We ran HSE06 on r2SCAN+rVV10 geometries on an unsupported 8-cation-layer Hf₀.₅Zr₀.₅O₂ (001) slab cleaved from the tetragonal P42/nmc phase (Miller indices referred to a 3.6 × 3.6 × 5.2 Å cell, alternating Hf and Zr planes, 2 H₂O adsorbed per 26 Å² cell on each surface) (remark: not checked against measurements; it may have no barrier to the lower form; sensitive to the arrangement of H; only metastable; the k-mesh can miss a band edge) and found that its EA (bulk band edge, higher-vacuum-level surface) is 0.99 eV and its depth of the bulk conduction band minimum below vacuum on the lower-vacuum-level side is 0.13 eV.